Simulation summary

HISS run on a Ge vacancy near the interface of SiO2 on relaxed Si0.25Ge0.75(001), 6.1 Å into the Si0.25Ge0.75 from interface 2, at a site bonded to 3 Ge + 1 Si (remark: one site in one model; the same calculation in HSE06 missed its lab check) finished: 0/-1 trap level above the Si0.25Ge0.75 valence band edge = 0.32 eV